{"formula": "Ti5V3N2", "sg": "I4/mmm", "xc": "PET-OMAD-S (machine-learned potential)", "remark": "doubtful: the cell and its end members may not have kept one structure", "energy of mixing from Ti4N and V4N in the Pm-3m structure [meV/atom]": 13.37}